crystal; symmetry; system; method; result
4H-SiC; P6₃mc, #186; [0001]–[11̄00] shear strain: +3%; Tersoff (force field); "energy difference ΔE with respect to the unstrained lattice 4.639 meV/atom; τ 4.779 GPa"
RbO2Cl; Cmcm; +0.5% biaxial strain in the (001) plane; r2SCAN; "energy difference ΔE with respect to the unstrained lattice 0.126 meV/atom; ⟨σ_∥⟩ (tension positive) 0.202 GPa"
InGa3P2Sb2; Pm; -3% uniaxial strain along [100]; SevenNet-l3i5 (machine-learned potential); "energy difference ΔE with respect to the unstrained lattice 5.614 meV/atom; σ (uniaxial, tension positive) -2.277 GPa"
CaAg₄P₂; Cmmm, #65; +0.8% (001) biaxial strain; PET-MAD-S 1.6 (machine-learned potential); "energy difference ΔE with respect to the unstrained lattice 0.836 meV/atom; ⟨σ_∥⟩ (tension positive) 0.875 GPa"
MoW₃O₁₂; Pm, #6; -0.8% (001) biaxial strain; r2SCAN; "energy difference ΔE with respect to the unstrained lattice 1.659 meV/atom; ⟨σ_∥⟩ (tension positive) -2.379 GPa"
Zr₃S₃SeTe₂; Cm, #8; (001) biaxial strain, ε_∥ = +3%, ε_⊥ = 0; rVV10; "energy difference ΔE with respect to the unstrained lattice 19.80 meV/atom; ⟨σ_∥⟩ (tension positive) 3.723 GPa"
HgZnCdSe₃; Cc, #9; uniaxial strain ε = -2% along [010]; Stillinger-Weber (force field); "energy difference ΔE with respect to the unstrained lattice 2.138 meV/atom; σ (uniaxial, tension positive) -1.329 GPa"
B₅N₄P; I4̄, #82; uniaxial strain ε = +0.8% along [001]; r2SCAN; "energy difference ΔE with respect to the unstrained lattice 0.747 meV/atom; σ (uniaxial, tension positive) 4.709 GPa"
Sc₄In₃N₇; R3m, #160; uniaxial strain ε = -1.5% along [0001]; BEEF-vdW; "energy difference ΔE with respect to the unstrained lattice 2.857 meV/atom; σ (uniaxial, tension positive) -4.799 GPa"
zinc-blende GaN; -; (110) biaxial strain, ε_∥ = -3%, ε_⊥ = 0; PBEsol; "energy difference ΔE with respect to the unstrained lattice 31.79 meV/atom; ⟨σ_∥⟩ (tension positive) -15.65 GPa"
Sr₃Sc₂O₅S; P4/mmm, #123; +0.75% (001) biaxial strain; PBEsol; "energy difference ΔE with respect to the unstrained lattice 1.301 meV/atom; ⟨σ_∥⟩ (tension positive) 1.738 GPa"
LiAgGa₂Te₄; I4̄, #82; +3.6% [110] uniaxial strain, lateral dimensions fixed; vdW-DF3-opt1; "energy difference ΔE with respect to the unstrained lattice 6.412 meV/atom; σ (uniaxial, tension positive) 1.992 GPa"